Calculated properties

Q: What does r²SCAN+rVV10 give for a loss peak (mostly the O-H stretch of OH bonded to Hf; the lower in wavenumber of 2 such) in the infrared difference spectrum (after less before, reacting groups only, field normal to the surface, 20 cm-1 line width) of the step Hf-O-H* + InMe3 → Hf-O-InMe2* + CH4 (earlier: HfCl4 binds at O-H and loses Cl as HCl, then H2O replaces the grafted group's Cl with OH, releasing HCl (three times)) on α-cristobalite SiO2(101) with 4.9 single silanols per nm² (1.6 nm² cell) (remark: such values missed their lab check in r2SCAN+rVV10; the product may have lower forms)?
A: The wave number (harmonic) is 3807 cm-1.